Calculations on LiHf2ZrOs2Ir3Al2Si (Imm2) with r²SCAN yield a density ρ of 13.57 g cm⁻³ and a cohesive energy per atom of 6.61 eV per atom.
With r²SCAN, we obtain for the (211) surface plane of La2ScGaO6 (P21/c) a valence band maximum below the vacuum level of 6.12 eV.
With r²SCAN, we obtain for the (10-11) surface of CuSb (P63/mmc) a work function Φ of 4.44 eV.
Calculations on Ca3Mg8RuRh3 (I4/mmm) with r²SCAN yield a mean atomic volume of 19.8 Å³/atom.
With r²SCAN, we obtain for LiSrCaMg2AlN4 (C2/m) a formation enthalpy of -1.00 eV per atom.
With r2SCAN+rVV10, we obtain for the (0001) surface plane of Rb2BaCr2O8 (R-3m) an ionization potential (semilocal DFT) of 5.43 eV and an electron affinity (semilocal DFT) of 2.13 eV.
Calculations on the (0001) surface plane of Ta2MoO6 (P-31m) with r2SCAN+U+rVV10 yield a surface energy γ of 0.93 J m-2.
Calculations on Cs2WO3 (Immm) with HSE06 yield a theoretical E_gap of 0.00 eV.
Calculations on Zr3Ni2Si3 (Cmcm) with r²SCAN yield a magnetic moment of 0.00 μB/atom.
With r2SCAN+U, we obtain for PtTi2O6 (P42/mnm) a magnetic moment of 0.00 μB/atom.
Calculations on Ba8MgMn3O12 (Pm) with r2SCAN+U yield a mean atomic volume of 17.6 Å³/atom.
Calculations on Li on Be's site in Be3Se2S (Imm2) with r2SCAN+rVV10, against HSE06's band edges yield a dopant acceptor level above the VBM of 0.46 eV and a distance of the deepest charge transition level from the closer band edge of 0.46 eV.